[DFT (r2SCAN)] InGaZnO4 quenched into the amorphous state at 3 K ps⁻¹, O atom (bonded to 1 In and 2 Ga at 1.84 to 2.24 Å), pristine, quenched model 3 (remark: such values missed their lab check; a learned potential made the glass): quadrupole coupling C_Q of ¹⁷O = 4.16 MHz, field-gradient asymmetry η = 0.16